First-principles data

Task: estimate the r2SCAN+rVV10 result for the reaction Mo(CO)6 → Mo(CO)5* + CO* at a full inhibitor layer of trichloro(propyl)silane (bound by Si(nPr)Cl3 → SiC3H7Cl2* + Cl*; 1.7 per nm²), less one molecule per cell, on clean (100) surface of TiN (supercell area of 1.78 nm²) (remark: its electronic state is in doubt).
Answer: dTS(Mo–C), reacting atoms 2.71 Å, dTS(Mo–Ti), reacting atoms 3.68 Å and dTS(C–Ti), reacting atoms 2.49 Å